Compound, Space group, Case, Method, Remark, Result, measured
LiNbO3-type ZnTiO3, -, -, HSE06, -, calculated energy gap 4.57 eV, ZnTiO3 (R-3): band gap = 3.06 eV
chalcopyrite CuBSe2, -, -3% uniaxial deformation along [001], HSE06, -, volume per atom 16.8 Å³ per atom, -
Cd3SeTe2, P-3m1, -, HLE17, -, average DOS within approximately ±0.2 eV of the Fermi level 0.229 states/eV per atom, -
KTlLi4Nb2S8, Pm, -, PBEsol, -, calculated energy gap 2.28 eV, -
YLuInO2, I4mm, -, PBEsol, -, average DOS within approximately ±0.2 eV of the Fermi level 0.512 states/eV per atom; Voigt–Reuss–Hill shear modulus 33.14 GPa; E_VRH 83.92 GPa; second-order elastic constant C11 127.2 GPa; second-order elastic constant C12 57.86 GPa; second-order elastic constant C13 34.55 GPa, -
In2GaAl2Sb5, R3m, pressurized to 1 GPa, r2SCAN, -, volume per atom 31.0 Å³ per atom, -
Ta7Al, Cmmm, in the V7Al lattice, PBEsol, -, ⟨dNN⟩ 2.550 Å; average first-shell bond length around the Ta site 2.687 Å, -
MgCdHgMnO4, Cm, -, LDA, not the ground state, magnetic moment per atom 0.58 μB/atom, -